compound & symmetry & functional & result \\
\hline
Ca2Ag2Zn3 & C2/m & r2SCAN & first-neighbor distance r(Zn–Zn) 2.59 Å; shortest Ag–Zn bond length 2.72 Å; shortest Ca–Ag bond length 2.99 Å \\
CuAgGa & C2/m & r2SCAN & shortest Cu–Ga bond length 2.54 Å; shortest Ag–Ga bond length 2.69 Å \\